{"formula": "gas-phase dissociation SnMe2(OMe)2⁺ → SnMe2(OMe) + OCH3⁺ (rearranged)", "xc": "ωB97M-V//ωB97X-D3(BJ)", "remark": "not checked against measurements", "ΔE_diss(0 K) [eV]": 1.90}
{"formula": "amorphous phase of InGaZnO4 (270 K/ps quench)", "case": "O atom (of a hydroxyl; neighbours Zn at 2.01 Å (which has 4 O), Zn at 2.06 Å (4 O), In at 2.34 Å (6 O); H at 0.968 Å; 0.97 Å from the defect) at interstitial H (charge -1; as a hydroxyl; nearest metals Zn at 2.6 Å, Zn at 2.7 Å, Zn at 2.8 Å, In at 2.9 Å and In at 3.3 Å)", "xc": "r²SCAN ΔSCF", "remark": "a learned potential made the glass; metals trap two of the electrons, and in HSE06 such forms are almost never as stable as charge +1; includes a lasting rearrangement of the glass; without the cell's charged background, about 0.2 eV higher per unit of positive charge", "O 1s core-level shift (CLS) from the mean O binding energy in the pristine film [eV]": 1.44}
{"formula": "a-InGaZnO (In:Ga:Zn = 2:1:3)", "case": "Zn atom (bonded to 4 O; 3.89 Å from the defect) at interstitial H (charge +1; as a hydroxyl; nearest metals In at 2.3 Å, Zn at 2.5 Å, In at 2.6 Å, Zn at 3.0 Å and In at 3.1 Å)", "xc": "LAK on r²SCAN geometries", "remark": "such values missed their lab check; a learned potential made the glass", "⁶⁷Zn quadrupole coupling constant (C_Q) [MHz]": -24.1}
{"formula": "InGaZnO4 in the R3m structure with 6.25% H occupancy of the O positions (dopant density 3.1×10²¹ cm⁻³)", "case": "crystal with Ga and Zn in separate layers, periodic array of neutral dopants, site beside 1 Ga and 3 Zn, at the undoped r2SCAN lattice, no spin-orbit coupling", "xc": "TASK on r²SCAN geometries", "remark": "the same calculation in HSE06 missed its lab check", "m*_e,opt [m0]": 0.832, "Drude plasma frequency [eV]": 2.25}
{"formula": "H/Si(110) at a coverage of one H on every top-layer Si atom", "case": "etch step (*Si)(*SiH)2SiH + HF(g) → (*SiH)2SiHF + *SiH (HF breaking the Si-Si back bond), periodic slab with a lateral area of 1.25 nm²", "xc": "transition-state theory on HSE06-D3(BJ)//r²SCAN+rVV10 with a ωB97M-V cluster correction", "remark": "r2SCAN+rVV10 missed its lab check on barriers", "base-10 logarithm of the reaction rate in s⁻¹ per unoccupied site, starting from the gaseous reactant at 1 Torr and 25 °C": -28.2, "base-10 logarithm of the reaction rate in s⁻¹ per unoccupied site, starting from the gaseous reactant at 1 Torr and 250 °C": -14.6, "base-10 logarithm of the reaction rate in s⁻¹ per unoccupied site, starting from the gaseous reactant at 1 Torr and 600 °C": -7.4, "log₁₀[k(25 °C)/s⁻¹] for reaction from the adsorbed complex": -21.4}
{"formula": "TaN", "sg": "P-6m2", "case": "random substitution of nitrogen by chlorine, N-site fraction 24%, overall site fraction 11.8/100, no phonons, direction-averaged", "xc": "r²SCAN + Kubo-Greenwood on PBEsol geometries", "remark": "not checked against measurements; over 15% unsure, as the sampled cells differ; unreliable and perhaps mostly an artifact, as the method gives even the perfect crystal a sizable resistivity; the host has few or slow carriers, so it may be off severalfold; the lattice partly rebuilt itself on relaxing; a cell changed shape, which a film might not allow; not fully relaxed", "ρ_0 [μΩ cm]": 236, "residual resistivity per unit defect concentration [μΩ cm per % of sites]": 20}
{"formula": "amorphous Si3N4 film surface with NH2 and NH site densities of 4.3 and 4.3 nm⁻², respectively", "case": "reaction Mo(CO)6 → MoC6O6(NH2)* (in which the surface's Si-N bond parts, with what it took from the surface in brackets) at a full inhibitor layer of butyltrihydroxysilane (bound by Si(nBu)(OH)3 + NH2* → SiC4H11O3* + NH3; 3.4 per nm²), lateral cell area: 1.16 nm²", "xc": "optB88-vdW//r²SCAN+rVV10", "remark": "not checked against measurements; from a constrained structure, not a true saddle; its edge-sharing tetrahedra may be unusually reactive; one patch of a glass that a learned potential made; the slab has a lower form", "saddle-point energy relative to the isolated reactants [eV]": 3.75, "transition-state energy relative to the adsorbed state [eV]": 4.44, "E_TS(inhibited) − E_TS(uninhibited), each at its best site [eV]": 2.84}
{"formula": "cleavage of the Si–C bond in SiF3-CH3, a molecular model of low-k organosilicate glass, by the OH⁻ ion in water", "case": "no further explicit waters, etchant at 1 mol/L, associative path", "xc": "r²SCAN-D4/SMD//B3LYP-D4", "remark": "this method missed its lab check; with so few waters the separated reactants lie too high, so the etchant seems too reactive", "Gibbs energy change ΔG for forming the prereaction complex from the separated reactants at 25 °C [kJ/mol]": 16.5, "relative Gibbs energy of TS1 (Si-O formation, 25 °C, separated reactants taken as zero) [kJ/mol]": 22.2, "ΔG of the adduct intermediate with respect to the separate reactants at 25 °C [kJ/mol]": -101.3, "G(TS2) − ΣG(isolated reactants) for Si–C bond breaking with H transfer at 25 °C [kJ/mol]": 35.0, "G(product complex) − G(separated reactants) at 25 °C [kJ/mol]": -166.2}
{"formula": "4H-SiC", "case": "Li_Si center, 4H phase, k-type Si position, uncharged, 3 unpaired e⁻, defect conc. 1E20/cm3, directional avg.", "xc": "HSE06 (partly with r²SCAN force constants) + T-matrix and Boltzmann transport", "remark": "the same calculation in r2SCAN missed its lab check; leaves out scattering by the defect's spin or reorientation; the change in the bonds probably reaches beyond the atoms calculated; from a small supercell, whose images affect the defect strongly", "phonon thermal conductivity k_ph at 300 K for a Casimir length of 20 nm [W m-1 K-1]": 23.8, "phonon thermal conductivity k_ph at 300 K for a Casimir length of 100 nm [W m-1 K-1]": 48.5, "phonon thermal conductivity k_ph at 300 K for a Casimir length of 1000 nm [W m-1 K-1]": 88.9}
{"formula": "amorphous In-Zn oxide (In:Zn = 2:1)", "case": "O atom (bonded to 3 In and 1 Zn; 3.92 Å from the defect) at an O vacancy holding one H (charge -1; as H on metal; the missing O was bonded to 3 In; nearest metals In at 2.0 Å, In at 2.0 Å, In at 2.2 Å, In at 3.3 Å and In at 3.8 Å)", "xc": "LAK on r²SCAN geometries", "remark": "such values missed their lab check; a learned potential made the glass; the structure isn't a minimum in HSE06; it may ionize in a larger cell; metals trap two of the electrons, and in HSE06 such forms are almost never as stable as charge +1; includes a lasting rearrangement of the glass", "¹⁷O QCC (C_Q) [MHz]": -2.92}
{"formula": "aqueous cleavage of the Si-F bond of Si(SiH3)3-F (a cluster model of silicon after a halogen's etch) by water (helped by F⁻)", "case": "3 extra explicit H2O, [etchant] = 1 M, associative pathway", "xc": "ωB97M-V/C-PCM//B3LYP-D4", "remark": "this method missed its lab check; the change with temperature is unreliable", "log10 of the reaction rate per bond in 1/s from the Eyring equation at 80 °C with 1 M etchant": 4.1}
{"formula": "gas-phase reaction Co(guan)2 → Co(guan) + guan", "case": "guan: N,N'-diisopropyl-2-dimethylamidoguanidinato", "xc": "ωB97M-V//PBE0-D3(BJ)", "remark": "not checked against measurements; a ground state's spin is unsure", "bond strength as the dissociation enthalpy at T = 298 K [kJ/mol]": 413.1, "Gibbs free energy of reaction at 298 K and 1 bar [kJ/mol]": 347, "Gibbs free energy of reaction at 500 K and 1 bar [kJ/mol]": 299, "Gibbs free energy of reaction at 700 K and 1 bar [kJ/mol]": 252}
{"formula": "two-atom system of uncharged P and Rh in free space", "case": "lowest state identified, negative values mean the rhodium end is negative", "xc": "scalar-relativistic r²SCAN", "dipole moment at a separation of 0.2 Å [D]": 0.72, "dipole moment at a separation of 0.25 Å [D]": -0.45, "dipole moment at a separation of 0.3 Å [D]": -1.46, "dipole moment at a separation of 0.35 Å [D]": -1.98, "dipole moment at a separation of 0.4 Å [D]": -2.22, "dipole moment at a separation of 0.45 Å [D]": -2.07}
{"formula": "CdTe", "sg": "F-43m", "case": "substitutional Na on the Cd site at the (111) intrinsic stacking fault, net charge -1 e", "xc": "PBEsol on r²SCAN geometries", "remark": "not checked against measurements", "dopant segregation energy at the site closest to the fault plane, taken from the side of the polar fault with the lower dopant energy, negative values meaning segregation is favored [eV]": -0.010, "dopant segregation energy at the most favorable site near the fault, taken from the side of the polar fault with the lower dopant energy, negative values meaning segregation is favored [eV]": -0.012}
{"formula": "bare (100) face of TiN", "case": "C atom (in C5H9O2; bonded to 3 H and C; one of 3 alike) of reacted tBuCOOH (split into C5H9O2 (on Ti) and H (on Ti)), 0.86 nm⁻² coverage", "xc": "RPBE ΔSCF on r²SCAN+rVV10 geometries", "remark": "its lab check passed, but had no case like this; other products may be lower; the hole is probably overscreened in this small cell; a charge-transfer final state, so the main line may lie higher", "Fermi-referenced C 1s XPS binding energy calibrated to a single measured peak [eV]": 285.72}
{"formula": "fluorine ingress at the Al/Sc-terminated (111) face of Al3Sc", "case": "F areal density 1.1 nm⁻², initial state: most stable surface site, final state: most stable subsurface site no deeper than 2.15 Å", "xc": "BEEF-vdW + harmonic transition-state theory on rescaled rev-vdW-DF2 geometries and vibrations", "remark": "not checked against measurements", "log₁₀ rate constant (s⁻¹) at 200 °C": -9.8, "log₁₀ rate constant (s⁻¹) at 300 °C": -5.9, "log₁₀ rate constant (s⁻¹) at 400 °C": -3.1}